Simulation summary

[OFR2] GaAlNAs [Cm, monoclinic]: density of states within about 0.4 eV of the Fermi level = 0.060 states/eV per atom
[vdW-DF-cx] L12 TaCo3: density of states within about 0.4 eV of the Fermi level = 1.104 states/eV per atom
[DFT-PBEsol] Co7Ni2Cu [P3m1, trigonal], Pd_Ni center (site 2 of 2), 12.5% Pd-doped: density of states within about 0.4 eV of the Fermi level = 0.932 states/eV per atom, spin polarisation near the Fermi level = -57.55 %, net spin moment of the cell = 50.31 μB, largest spin moment on one atom = 1.696 μB
[r2SCAN+D3(BJ)-ATM] Sr2CaPt6PdB2 [C2/m], Cu substituting for Pt, 1 in 18: density of states within about 0.4 eV of the Fermi level = 0.244 states/eV per atom